Formula; Space group; System; Theory; Remark; Result
PtPdAu6; P4/mmm; -1.2% biaxial strain in the (001) plane; GGA-PBE; -; "lattice constant a 4.064 Å; lattice constant c 8.330 Å; density 17.91 g/cm³; mean distance to the nearest neighbour 2.873 Å; shortest distance from Pt to its first shell of neighbours 2.873 Å; longest distance from Pt to its first shell of neighbours 2.914 Å"
Zn3SeTe2; Imm2, orthorhombic; -; PET-OMat-S (machine-learned potential); -; volume 27.5 Å³ per atom
WTiCN; R3m, rhombohedral; -; AM05; -; "density of states within about 0.2 eV of the Fermi level 0.335 states/eV per atom; mean Fermi velocity 6.315 10⁵ m/s"
Cd4Hg2SeS5; P3m1; -; MACE-MPA-0+D3(BJ) (machine-learned potential); -; "shear modulus (Hill average) 11.98 GPa; Young's modulus (Hill average) 33.45 GPa; elastic constant C11 76.71 GPa; elastic constant C12 45.19 GPa; elastic constant C13 39.19 GPa; elastic constant C33 81.88 GPa"
La2RuAlO6; P4/mmm, tetragonal; -; SevenNet-0 (machine-learned potential); without LO-TO splitting; highest zone-center phonon 724 cm⁻¹
Y2ScInN4; R3m, rhombohedral; -; PET-MAD-S 1.6+D3(BJ) (machine-learned potential); -; lowest optical phonon at the zone centre (negative if imaginary) 97.55 cm⁻¹
vacancy-ordered double perovskite Cs2PdI6; -; +2% uniaxial strain along [110]; GGA-PBE; without LO-TO splitting; highest zone-center phonon 193 cm⁻¹
ZrSi5N8; I-4, tetragonal; +1.6% uniaxial strain along [100]; GGA-PBE; -; volume 10.7 Å³ per atom